When eta-AuSn4 in Ccce, #68 is calculated with DFT (PBEsol), the formation energy is -0.13 eV/atom. As measured, AuSn4 (η, PtSn4 type, Aea2) has a formation enthalpy of -39.5 kJ/mol.
When Ag2Si3 in P63/mmc is calculated with PET-OMAD-S (machine-learned potential), the formation energy is 0.34 eV/atom.
We ran DFT (PBEsol) on monoclinic NaLiPb2S3 in Cm, #8 and found that its formation energy is -0.79 eV/atom.
We ran MACE-MPA-0 (machine-learned potential) on W2Ir4CuNi in P4/nmm and found that its formation energy is -0.20 eV/atom.
We ran r2SCAN meta-GGA on orthorhombic PbHgSe2 in Pnma, #62 and found that its formation energy is -0.42 eV/atom.
We ran DFT-LDA on tetragonal Pd6SbTe2 in I4mm, #107 (remark: doubtful: it includes the strain energy of another functional's geometry) and found that its formation energy is -0.35 eV/atom.
We ran r2SCAN meta-GGA on triclinic BaSc2Te4O12 in P-1, #2 and found that its formation energy is -2.15 eV/atom.
We ran MS2 on cubic Cs3AsF6 in Fm-3m, #225 (remark: doubtful: it includes the strain energy of another functional's geometry) and found that its formation energy is -2.49 eV/atom.
When rhombohedral Cu2In2SnSb in R3m, #160 is calculated with MS-B86bl, the formation energy is -0.02 eV/atom.
We ran DFT (PBEsol) on hexagonal BaHgBi in P6_3/mmc, #194 and found that its formation energy is -0.65 eV/atom.
When orthorhombic Hg3Ag in Pmm2, #25 is calculated with DFT (PBEsol), the formation energy is 0.04 eV/atom.
We ran PBEsol+D3(BJ) on tetragonal RbMg4Bi3 in P4/mmm, #123 (remark: doubtful: it includes the strain energy of another functional's geometry) and found that its formation energy is -0.33 eV/atom.
We ran MACE-MPA-0+D3(BJ) (machine-learned potential) on triclinic C2H6N10S2 in P-1, #2 and found that its formation energy is 0.08 eV/atom.
When rhombohedral Lu2CS in R-3m, #166 is calculated with HSE06 hybrid DFT (remark: doubtful: it includes the strain energy of another functional's geometry), the formation energy is -1.47 eV/atom.
When GeBi2Sb2Se7 in P3m1 is calculated with r2SCAN+rVV10, the formation energy is -0.32 eV/atom.
When orthorhombic NbIr2Ni in Cmcm, #63 is calculated with DFT (PBEsol), the formation energy is -0.50 eV/atom.